First-principles data

With HSE06+SOC, we obtain for conduction-band electrons in Ge2TeS (space group P21/m) a peak τ-scaled power factor σS²/τ at 300 K of 25 ×10¹⁰ W/(m K² s), a peak τ-scaled power factor σS²/τ at 600 K of 79 ×10¹⁰ W/(m K² s) and a peak τ-scaled power factor σS²/τ at 900 K of 140 ×10¹⁰ W/(m K² s).

Calculations on the 193Ir Mössbauer spectrum of Y4RhIr2 (space group R-3m) with r²SCAN yield a quadrupolar splitting for Ir of -0.14 mm/s, a V_zz(Ir) of -0.90 ×10²¹ V/m² and an EFG asymmetry (Ir) of 0.00.

With r²SCAN with HSE06 band edges, we obtain for the Vac_O defect in Zr3O3N2 (space group Cm) (2a site, fractional coordinates 0.9, 0, 0.55, growth limit where the defect forms most readily) (remark: further charges may be stable) a defect formation energy at the valence band maximum (q = +1) of -0.55 eV.

Calculations on the Mg_In defect in In2MoO6 (space group P42/mnm) (at the defect's most favorable μ limit) with r²SCAN with HSE06 band edges (remark: further charges may be stable) yield a formation energy with the Fermi level at midgap of 1.26 eV.

With r²SCAN+rVV10 with dielectric-dependent hybrid r²SCAN band edges, we obtain for tetragonal AgGaSe2(101) with a chalcopyrite MgGeP2(101) overlayer, coincidence cell 3 (remark: this method missed its lab check) a hole barrier from MgGeP2 into AgGaSe2 of -0.09 eV.

With r²SCAN+SOC, we obtain for CsRuCl6 (space group R-3m) a Ru orbital moment for magnetization along the c axis of 0.019 μ_B, an orbital contribution to the Ru magnetic moment with spins oriented along the a axis of 0.015 μ_B and an orbital contribution to the Cl magnetic moment with spins oriented along the a axis of 0.006 μ_B.

Calculations on electrons in Ge4Se3S (space group P-1) with r²SCAN+SOC (remark: The undoped crystal's own electrons and holes change the coefficient by 10 μV/K or more up to 10¹⁸ per cm³ at 900 K, and the second set's often at heavier doping and lower temperature too. Those values hang on the gap, and on giving electrons and holes the same relaxation time. r2SCAN usually makes a gap too narrow. HSE06 gives these bands a gap of 1.43 eV) yield a peak τ-scaled power factor σS²/τ at 900 K of 95 ×10¹⁰ W/(m K² s).

With r²SCAN+rVV10, we obtain for PuNI (space group P4/nmm) a mean Pu Bader volume of 18.3 Å³, a mean N Bader volume of 11.9 Å³ and a mean I Bader volume of 41.0 Å³.

Calculations on ZrAuZnSn (space group Pmmm) with r²SCAN yield a magnitude of C_Q(Au) of 237 MHz and a highest Au NQR frequency of 120 MHz.

Calculations on CdP2O6 (cadmium metaphosphate) (space group C2/c) (300 K) with r²SCAN yield a four-phonon scattering as a percentage of all scattering of heat-carrying phonons of 23 and a Wigner coherence term as a percentage of total κ_L of 36.

With r²SCAN, we obtain for Lu(CH3ON)2(HCO2)3 (space group C2) a r.m.s. amplitude of vibration of lutetium parallel to the a axis at 298 K of 0.083 angstrom, an RMS atomic displacement (Lu, b axis, 298 K) of 0.097 angstrom, an rms displacement of Lu along c at 298 K of 0.093 angstrom, a r.m.s. amplitude of vibration of carbon parallel to the a axis at 298 K of 0.139 angstrom, an RMS atomic displacement (C, b axis, 298 K) of 0.138 angstrom and an rms displacement of C along c at 298 K of 0.128 angstrom.

With r²SCAN+rVV10, we obtain for Cs6I5 (space group C2/m) a m_h at 5° to the (100) plane normal of 2.3 mₑ, a hole effective mass at 5° from the c axis of 3.6 mₑ and a b-axis hole effective mass of 4.4 mₑ.

With r²SCAN+U, we obtain for Eu2AuGe3 (space group Fmmm) a T_CW of -17 K.

With r²SCAN+rVV10, we obtain for the cubic PtP2(100)/cubic Cu3NbS4(100) interface a work of separation W_sep of 0.71 J m⁻² and an interface dipole potential of 0.00 eV.

Calculations on Ba2NiPt (space group R3m) with r²SCAN+rVV10 yield a V_zz(Pt) of 17.2 ×10²¹ V/m² and an EFG asymmetry (Pt) of 0.00.

Calculations on K2TlNp2O7 (space group Cc) with r²SCAN yield an E_coh per atom of 5.33 eV per atom and a density of 7.08 g/cm^3.